DFT results

Zn3Al2SnO8 (Cm)
functional: MACE-MPA-0 (machine-learned potential)
remark: without LO-TO splitting
maximum zone-center phonon frequency (no LO-TO splitting): 647 cm^-1

Al2B3GaN6 (P-6m2)
functional: r²SCAN
harmonic mean of the directional hole effective masses: 0.530 m₀